DFT results

Compound	Symmetry	Case	Method	Remark	Highest zone-center phonon frequency [cm-1]
TiZrS2Se2	P3m1	-4.5% biaxial strain in the (0001) plane	PBE+D3(BJ)	without LO-TO splitting	378